Calculated properties

r²SCAN+U predicts that TiMn2Sr3O9 in P-3m1 has a √⟨u²⟩ per Cartesian component for Sr at 0 K of 0.038 Å, a √⟨u²⟩ per Cartesian component for Mn at 0 K of 0.033 Å, a √⟨u²⟩ per Cartesian component for Ti at 0 K of 0.037 Å and a √⟨u²⟩ per Cartesian component for O at 0 K of 0.057 Å. HSE06 + spin-orbit coupling predicts that electrons in Sr3Al2WO9 in P-3m1 has a S (900 K, doping 1e+18 cm⁻³) of -789 μV K⁻¹, a S (900 K, doping 1e+19 cm⁻³) of -591 μV K⁻¹, a S (900 K, doping 1e+20 cm⁻³) of -395 μV K⁻¹ and a S (900 K, doping 1e+21 cm⁻³) of -210 μV K⁻¹. r²SCAN gives ScKO2 in R-3m (at 300 K) an upper cut-off frequency enclosing 50% of the integrated spectral thermal conductivity κ(ω) for 100 nm grains of 143 cm⁻¹ and an upper cut-off frequency enclosing 90% of the integrated spectral thermal conductivity κ(ω) for 100 nm grains of 320 cm⁻¹. r²SCAN+U and HSE06 predicts that MnZr4P6O24 in R-3 has a highest polar LO phonon frequency of 1276 cm⁻¹. r²SCAN+U predicts that FeMg2AsO6 in R3 has a theoretical energy gap of the non-polar reference of 2.42 eV. r²SCAN+U gives Mn2SiF8 in C2/m (remark: has imaginary modes) a most imaginary phonon frequency of -37 cm⁻¹, a phonon cutoff frequency of 887 cm⁻¹ and a highest Γ-point LO phonon wavenumber of 886 cm⁻¹. r²SCAN gives BiY3O7 in P-1 a mean Y on-site force constant of 214 N/m, a mean Bi on-site force constant of 490 N/m and a mean O on-site force constant of 175 N/m. HSE06 + spin-orbit coupling gives valence-band holes in AuSrBaP in F-43m a S (600 K, doping 1e+18 cm⁻³) of 641 μV K⁻¹, a S (600 K, doping 1e+19 cm⁻³) of 444 μV K⁻¹, a S (600 K, doping 1e+20 cm⁻³) of 256 μV K⁻¹ and a S (600 K, doping 1e+21 cm⁻³) of 117 μV K⁻¹. r²SCAN + spin-orbit coupling gives n-type carriers in chalcopyrite silver indium disulfide in I-42d (remark: The undoped crystal's own electrons and holes change the coefficient by 10 μV/K or more up to 10¹⁸ per cm³ at 900 K, and the second set's often at heavier doping and lower temperature too. Those values hang on the gap, and on giving electrons and holes the same relaxation time. r2SCAN usually makes a gap too narrow. HSE06 gives these bands a gap of 1.48 eV) a S (900 K, doping 1e+18 cm⁻³) of -380 μV K⁻¹, a S (900 K, doping 1e+19 cm⁻³) of -209 μV K⁻¹ and a S (900 K, doping 1e+20 cm⁻³) of -78 μV K⁻¹. r²SCAN predicts that InLa2SbO7 in Imma has a theoretical E_g^dir (with SOC) of 2.94 eV. r²SCAN gives Li2Cu2TeO6 in C2/m a √⟨u²⟩ per Cartesian component for Li at 298 K of 0.136 Å, a √⟨u²⟩ per Cartesian component for Cu at 298 K of 0.087 Å, a √⟨u²⟩ per Cartesian component for Te at 298 K of 0.062 Å and a √⟨u²⟩ per Cartesian component for O at 298 K of 0.084 Å. r²SCAN+rVV10 gives CuAlGeTe4 in I-4 (at 300 K) a median mean free path of heat carriers of 79 nm, a v_median of heat-carrying phonons of 1.7 km s⁻¹ and a median phonon scattering time for heat-carrying modes of 41 ps. r²SCAN gives Nb2O5 (diniobium pentoxide) in C2 a refractive index n_b (E ∥ b) of 2.319, a refractive index n for polarisation along θ = 74° from z, φ = 180° from x of 2.431 and a refractive index n for polarisation along θ = 16° from z, φ = 0° from x of 2.732. In experiments on Nb2O5 (B, C2/c), the refractive index is 2.64 (at 632.8 nm). r²SCAN gives BaLaCuO5B in P4bm a r.m.s. amplitude of thermal vibration of B along the c-axis at T = 298 K of 0.077 Å, a u_rms of B perpendicular to c at 298 K of 0.076 Å, a r.m.s. amplitude of thermal vibration of O along the c-axis at T = 298 K of 0.107 Å and a u_rms of O perpendicular to c at 298 K of 0.093 Å. HSE06 predicts that n-type carriers in NdLi3Sb2 in P-3m1 has a S (600 K, doping 1e+18 cm⁻³) of -23 μV K⁻¹, a S (600 K, doping 1e+19 cm⁻³) of -92 μV K⁻¹, a S (600 K, doping 1e+20 cm⁻³) of -166 μV K⁻¹ and a S (600 K, doping 1e+21 cm⁻³) of -69 μV K⁻¹. r²SCAN+U predicts that Ni2CrTi3P6O24 in R3 has an average Ni vibrational frequency ω_av of 178 cm⁻¹, an average Cr vibrational frequency ω_av of 323 cm⁻¹, an average Ti vibrational frequency ω_av of 331 cm⁻¹, an average P vibrational frequency ω_av of 645 cm⁻¹ and an average O vibrational frequency ω_av of 515 cm⁻¹.